DFT results

RhPd8 in I4/mmm, +1.5% biaxial strain in the (001) plane by SCAN -> DOS near E_F (about ±0.2 eV) 2.076 states/eV per atom
TiNiGe in P-6m2 by PBEsol -> DOS near E_F (about ±0.2 eV) 0.688 states/eV per atom, mean carrier speed at the Fermi energy 2.926 10⁵ m/s, Voigt–Reuss–Hill shear modulus 84.84 GPa, E_Hill 218.2 GPa, elastic constant C11 324.9 GPa, elastic constant C12 144.8 GPa
Co5CuPt in I4mm by HSE06 -> DOS near E_F (about ±0.2 eV) 0.358 states/eV per atom, spin polarization near the Fermi level -43.16 %, highest spin moment of any atom 2.236 Bohr magnetons
Co4PdPt3 in P-6m2, on the lattice of Co4Ni3Pd by PBEsol -> DOS near E_F (about ±0.2 eV) 0.860 states/eV per atom, spin polarization near the Fermi level -58.69 %, highest spin moment of any atom 1.735 Bohr magnetons
GeIr4La2Sn3 in P-4m2 by r2SCAN -> DOS near E_F (about ±0.2 eV) 0.540 states/eV per atom
GeNiSiZr2 in C2/m, -1.2% biaxial strain in the (001) plane by r2SCAN -> DOS near E_F (about ±0.2 eV) 0.535 states/eV per atom, elastic strain energy 4.110 meV/atom, mean in-plane stress σ_∥ (positive = tensile) -3.588 GPa
Ge2Mg2Se3Te3 in Cm, +1% biaxial strain in the (001) plane by r²SCAN+rVV10 -> DOS near E_F (about ±0.2 eV) 0.099 states/eV per atom, elastic strain energy 0.903 meV/atom, mean in-plane stress σ_∥ (positive = tensile) 0.543 GPa
Al4CoNbNi2 in P4/mmm by LDA -> DOS near E_F (about ±0.2 eV) 0.482 states/eV per atom, spin polarization near the Fermi level -7.32 %, highest spin moment of any atom 0.685 Bohr magnetons
Nb4Ga3 in P6/mmm by AM05 -> DOS near E_F (about ±0.2 eV) 0.851 states/eV per atom
Fe2InZr2 in P4/mbm by AM05 -> DOS near E_F (about ±0.2 eV) 0.970 states/eV per atom, spin polarization near the Fermi level -17.31 %, highest spin moment of any atom 1.540 Bohr magnetons
MoReS2Te2 in P-6m2 by rSCAN -> DOS near E_F (about ±0.2 eV) 0.288 states/eV per atom
IrAg7 in Fm-3m, at 12 GPa by r²SCAN+rVV10 -> DOS near E_F (about ±0.2 eV) 0.366 states/eV per atom
AlBi2O6Ru in R-3, +0.5% biaxial strain in the (0001) plane by revTPSS -> DOS near E_F (about ±0.2 eV) 0.423 states/eV per atom, spin polarization near the Fermi level -95.95 %, highest spin moment of any atom 0.723 Bohr magnetons
Au6GdSi2 in P4/mmm by PBEsol (remark: doubtful) -> DOS near E_F (about ±0.2 eV) 0.364 states/eV per atom
Ag5Zn3 in Cmmm, on the lattice of Pt5Zn3 by PBEsol -> DOS near E_F (about ±0.2 eV) 0.263 states/eV per atom
ordered Hf0.5Ti0.5Br3 in P-31m, +4.5% biaxial strain in the (11-20) plane, other dimensions held by rev-vdW-DF2 -> DOS near E_F (about ±0.2 eV) 0.809 states/eV per atom, spin polarization near the Fermi level 83.59 %, mean in-plane stress σ_∥ (positive = tensile) 1.790 GPa